Calculated properties

| compound | symmetry | system | functional | remark | result |
|---|---|---|---|---|---|
| InGaZnO$_{4}$ (amorphous, quench rate = 3 K/ps) | - | In atom (bonded to 7 O; 3.69 Å from the defect) at interstitial H (charge +1; as a hydroxyl; nearest metals Zn at 2.4 Å, Zn at 2.4 Å, In at 2.5 Å, Ga at 2.6 Å and Ga at 2.9 Å) | LAK on r2SCAN geometries | such values missed their lab check, which had only other elements; a learned potential made the glass; includes a lasting rearrangement of the glass | C_Q(¹¹⁵In) -142 MHz |
| clean Pt(111) surface | - | HfCl4 adsorbed on a full inhibitor layer of butanethiol (bound by BuSH → C4H9S* + ½ H2; 5.4 per nm²), less one molecule per cell,, 1.67 nm² supercell | optB88-vdW//r2SCAN+rVV10 | not checked against measurements | molecular adsorption energy, E(surface + molecule) − E(surface) − E(molecule) -0.55 eV |
| amorphous In-Zn oxide (In:Zn = 5:1) | - | In atom (bonded to 5 O; 3.62 Å from the defect) at an O vacancy (charge +2; the missing O was bonded to 1 In and 2 Zn; nearest metals In at 2.4 Å, Zn at 2.4 Å, Zn at 2.7 Å, In at 3.6 Å and In at 3.7 Å) | r2SCAN | not checked against measurements; a learned potential made the glass; without the cell's charged background, about 0.2 eV higher per unit of positive charge; with the core hole its sign may differ | initial-state In 1s core-level shift (CLS) from the mean In binding energy in the defect-free film 0.16 eV; ΔE$_{B}$(In 1s, initial state) with respect to the same site in the defect-free cell 0.12 eV |
| gaseous PHCl | - | name: chlorohydridophosphorus | ωB97M-V//ωB97X-D3(BJ) | - | P 3p AO contribution to the excess-electron MO (optimized anion) 90 %; Cl 3p AO contribution to the excess-electron MO (optimized anion) 8 %; RMS radius of the excess-electron orbital in the relaxed anion 1.7 Å |
| S-site-doped 2H-WS$_{2}$ (P63/mmc) with an atomic ratio Br/(S + Br) of 1% (3.7×10²⁰ cm⁻³) | - | bulk layered crystal, periodic array of neutral dopants, at the undoped r2SCAN+rVV10 lattice, site symmetry 3m | r2SCAN+rVV10 | not checked against measurements | mean NN distance d$_{NN}$ of Br 2.624 Å; off-site displacement of the bromine atom 0.27 Å; average distance from the original host atom to its nearest neighbors before substitution 2.409 Å |
| amorphous In$_{3}$GaZn$_{2}$O$_{8}$ with an amorphous Al$_{2}$O$_{3}$ overlayer | - | O atom (bonded to 1 H at 1.01 Å, 1 Zn at 2.02 Å and 2 In at 2.12 to 2.41 Å; bonded to the added H; 6.6 Å into the amorphous In3GaZn2O8 from the interface) at Sn on In's site with added H (charge +2; 7.1 Å into the amorphous In3GaZn2O8 from the interface) in a stack | HSE06 | one small model of the interface | q$_{IAO}$(O) in the ground state -0.86 e |
| amorphous SiO$_{2}$ surface with an OH density of 4.1 nm⁻² | - | HfI4 adsorbed on a full inhibitor layer of bis(dimethylamino)dimethylsilane (bound by SiMe2(NMe2)2 + H* → SiC4H12N* + C2H7N; 2.1 per nm²), less one molecule per cell,, 1.45 nm² slab cell, gas phase at 10 Pa | transition-state theory on HSE06-D3(BJ)//r2SCAN+rVV10 | not checked against measurements; one patch of a glass that a learned potential made; the reference layer relaxed to a lower form; the slab has a lower form; with estimated vibrations | lg θ$_{eq}$ for molecular adsorption at 250 °C, with no reactions considered -3.2 |
| 4H-carborundum | - | substitutional germanium on the silicon site, polytype 4H, site Si_h, defect charge q = 0, defect conc. 1E20/cm3, directional avg. | HSE06 (partly with r2SCAN force constants) + T-matrix and Boltzmann transport | the same calculation in r2SCAN missed its lab check | relative lowering of the 300 K lattice thermal conductivity 50 %; 300 K thermal resistivity rise due to defects 2.1 m K/kW |
| the reaction PH* → H* + P* on Al-terminated θ-CuAl2(001) | - | - | rev-vdW-DF2 | this method missed its lab check | activation energy from the adsorbed reactant 0.33 eV |
| Ni2Si | Pnma | (001) top surface, current in that plane and perpendicular to [010], single crystal with fully diffuse surfaces | r2SCAN + a Boltzmann size-effect model | not checked against measurements; its bulk resistivity comes from a calculation that missed its lab check | 295 K resistivity of a 5 nm-thick film 25.6 μΩ cm; 295 K resistivity of a 10 nm-thick film 21.4 μΩ cm; 295 K resistivity of a 20 nm-thick film 19.2 μΩ cm |
| NH adlayer on the N-terminated ε-TaN(10$\bar{1}$1) surface | - | surface cell area 1.12 nm² | r2SCAN+rVV10//rev-vdW-DF2 | not checked against measurements; the surface itself rearranges; a forced packing, past saturation | mean energy of formation per adsorbate from NH$_{3}$(g) and H$_{2}$(g) at 16.1 per nm² 0.55 eV; mean energy of formation per adsorbate from NH$_{3}$(g) and H$_{2}$(g) at 17.0 per nm² 0.66 eV |
| gas-phase dissociative ionization e⁻ + Hf(NEtMe)4 → Hf(NEtMe)3 + NEtMe⁺ (rearranged) + 2 e⁻ | - | - | ωB97M-V//ωB97X-D3(BJ) | not checked against measurements | 0 K thermochemical limit for the reaction 9.36 eV |
| wurtzite aluminium nitride | P6$_{3}$mc | substitutional oxygen on the nitrogen site adjacent to substitutional germanium on the aluminum site, charge 0, atom: O with 3 Al at 1.79 to 1.81 Å, part of the defect | HSE06 ΔSCF on r2SCAN geometries | such values missed their lab check | ΔE$_{B}$(O 1s) relative to O_N (q = +1) -2.56 eV |
| clean amorphous Al$_{2}$O$_{3}$ surface | - | reaction Al* + TiCl4(g) → [1 Ti in Al's place, with 1 Cl adsorbed]* + AlCl3(g) at a top Al atom (originally bonded to 3 O), 1.11 nm² surface cell | rev-vdW-DF2//r2SCAN+rVV10 | not checked against measurements; one patch of a glass that a learned potential made | ΔE$_{conv}$ -0.55 eV |
| B4C | Cm | interstitial Na, in the growth that favours it most, with chemical potentials relative to the elements of -0.96 eV for Na | r2SCAN with HSE06 band edges | a lower state may be missing; not checked against measurements | defect formation energy ΔH$_{D}$,q (q = +1, E$_{F}$ = E$_{V}$) 3.69 eV; formation energy (E$_{F}$ = E$_{g}$/2) 5.59 eV |
| the gas-phase dissociation IrCp(CO)(CNMe)⁺ → IrCp(CNMe) + CO⁺ | - | CNMe: methyl isocyanide | ωB97M-V//ωB97X-D3(BJ) | not checked against measurements; a ground state's spin is unsure | D(0 K) 10.59 eV |
| clean Cu(111) surface | - | O atom (bonded to H and C, and to Cu of the surface) of intact adsorbed iPrOH, coverage 1.14 × 10¹⁴ cm⁻² | RPBE ΔSCF on r2SCAN+rVV10 geometries | not checked against measurements | core-level O 1s binding-energy shift (relative to O bonded to H and C in gaseous iPrOH, after adding the adsorbate-free surface's work function) -1.15 eV |
| Al(CH3)2ClI adsorbed on Al-terminated γ-TiAl(110) | - | - | rev-vdW-DF2 | - | nearest surface Al distance from adsorbate Cl 2.42 Å; nearest surface Al distance from adsorbate I 2.81 Å; aluminum–carbon bond length in the adsorbate 1.96 Å; aluminum–chlorine bond length in the adsorbate 2.31 Å; aluminum–iodine bond length in the adsorbate 2.72 Å |
| AlRe$_{2}$ | I4/mmm | Re_Al–V_Al defect complex | PBEsol | the same calculation in r2SCAN missed its lab check on diffusion in compounds | E$_{f}$,eff (300 °C, stoichiometric composition) 4.13 eV |
| the reaction RuCl4* + H* → RuCl3* + HCl* on Al-terminated RuAl(100) | - | - | harmonic transition-state theory on r2SCAN+rVV10//rev-vdW-DF2 | the same calculation in rev-vdW-DF2 missed its lab check on barriers; only an estimate, as no saddle converged | log10 of the forward rate constant in site⁻¹ s⁻¹ at 200 °C and unit coverages -14.6; log10 of the forward rate constant in site⁻¹ s⁻¹ at 300 °C and unit coverages -9.4; log10 of the forward rate constant in site⁻¹ s⁻¹ at 400 °C and unit coverages -5.7 |
| gaseous Rh(NH2)3 | - | name: triamidorhodium | binary-encounter-Bethe (BEB) theory on Hartree-Fock orbitals with an ωB97M-V threshold | not checked against measurements; Hartree-Fock's electronic state may differ from DFT's | 50 eV total electron ionisation (EI) cross-section 13.2 Å²; 70 eV total electron ionisation (EI) cross-section 14.0 Å²; 100 eV total electron ionisation (EI) cross-section 13.7 Å²; 200 eV total electron ionisation (EI) cross-section 11.2 Å²; 500 eV total electron ionisation (EI) cross-section 6.76 Å²; 1000 eV total electron ionisation (EI) cross-section 4.14 Å² |
| cation-deficient wurtzite Zn$_{0.67}$Mg$_{0.33}$O with 2.08% of cation sites vacant to compensate Zr on 2.08% of cation sites | - | stress-free, Zn$_{30}$Mg$_{16}$ZrO$_{48}$ SQS supercell, one configuration | PBEsol | the same calculation in r2SCAN+rVV10 missed its lab check | high-frequency dielectric constant perpendicular to the c axis 4.06; high-frequency relative permittivity ε$_{∞}$ along c 4.17 |
| amorphous Ga-Zn-O with Ga:Zn = 1:2 | - | Ga atom (bonded to 4 O at 1.83 to 1.88 Å) (the 3rd highest in coupling of 3 such), quenched sample no. 2, free of defects | HSE06 on r2SCAN geometries | such values missed their lab check; a learned potential made the glass | nuclear quadrupole coupling constant C_Q of ⁷¹Ga -11.2 MHz |
| Pca2₁ Hf$_{0.5}$Zr$_{0.5}$O$_{2}$ | - | biaxially strained (+2%) (111) film, single Hf$_{16}$Zr$_{16}$O$_{64}$ SQS, coherent polarization reversal, O-crossing path through Pbcm (cation planes traversed) | HSE06 on r2SCAN+rVV10 geometries | not checked against measurements | polarisation switching barrier 197.1 meV per formula unit |